* isolated slab with 6 metal-atom layers built from bulk ferroelectric Pca21 Hf₀.₅Zr₀.₅O₂ in the (100) orientation, polar axis c, Hf and Zr in alternate planes, with 1 × (O replaced by NH) on each face per 26 Å² cell: LDA on r2SCAN+rVV10 geometries (remark: not checked against measurements) surface energy γ (mean of both faces, relative to the crystal and free NH3 and H2O at 0 K) 2.43 J/m^2, formation energy relative to bulk monoclinic P21/c and gas-phase NH₃ and H₂O at 0 K 688.5 meV per cation, bulk energy of the parent phase with respect to monoclinic P21/c bulk 43.3 meV per cation, E_sub per O replaced by NH (referenced to the clean slab, NH₃ consumed, H₂O formed, negative if favored) 0.971 eV
* In-Ga-Zn oxide (amorphous, 1:1:2 metal atomic ratio), In atom (neighbours O at 2.09, 2.13, 2.19, 2.20, 2.23 and 2.29 Å; nearest metal Zn at 2.99 Å; 5.05 Å from the defect) at an O vacancy (charge +1; the missing O was bonded to 1 Ga and 2 Zn; nearest metals Ga at 1.9 Å, Zn at 2.1 Å, Zn at 2.5 Å, Zn at 3.2 Å and Ga at 3.3 Å): r²SCAN (remark: not checked against measurements; a learned potential made the glass; this method's Ga and In couplings were 30 to 70% too small in two measured radicals; the isotropic part lacks core polarization; this form is never the stable one in HSE06) isotropic part of the ¹¹⁵In hyperfine tensor 78.1 MHz, ¹¹⁵In hyperfine interaction along the principal axis of weakest coupling 74.9 MHz, ¹¹⁵In hyperfine interaction along the principal axis of second-strongest coupling 75.4 MHz, principal hyperfine parameter Aii of ¹¹⁵In (largest in magnitude) 84.2 MHz
* (3-dimethylaminopropyl)dimethylindium adsorbed on fluorinated bixbyite In2O3(111), with 10.1 F per nm², coverage 0.56 per nm², intact: RPBE-D3//r2SCAN+rVV10 (remark: not checked against measurements; partly dissociated, with a bond stretched by over 18%; one of several forms of this termination; a bond of the surface opens) ΔE_ads (negative means binding) -2.11 eV
* Pt₃I₈ (P4₁2₁2, #92): rev-vdW-DF2 mean atomic volume 34.3 A^3/atom